First-principles data

When W(Zr) in ordered Hf0.5Zr0.5O2 (P21) (alloy with an ordered atomic arrangement) is calculated with DD-RSH-CAM (remark: spin-orbit coupling matters here, and is left out; less sure for a partly filled d or f shell; the carriers may be the host's own; a charge may not be stable), the (−3/−4) thermodynamic transition level above the valence band edge is 6.22 eV and the (−3/−4) thermodynamic transition level below the conduction band edge is 0.52 eV. When an isolated neutral O–Au atom pair (lowest electronic state found, relative to the separated-atom limit) is calculated with scalar-relativistic PBE0 (remark: not checked against measurements), the two-body interaction energy at 0.2 Å separation is 9865.1 eV, the two-body interaction energy at 0.25 Å separation is 6103.5 eV, the two-body interaction energy at 0.3 Å separation is 3949.3 eV, the two-body interaction energy at 0.35 Å separation is 2643.4 eV, the two-body interaction energy at 0.4 Å separation is 1838.4 eV and the two-body interaction energy at 0.45 Å separation is 1318.3 eV. We ran PBE0-D3(BJ)//ωB97X-D3(BJ) on the gas-phase dissociation Sn(vinyl)4 → Sn(vinyl)3 + C2H3 (remark: not checked against measurements) and found that its BDE at 0 K is 3.13 eV. When the Σ37 (750)[001] symmetric tilt grain boundary in fcc Al is calculated with RPBE (remark: the same calculation in r2SCAN missed its lab check), the interfacial energy of the grain boundary is 0.439 J/m2.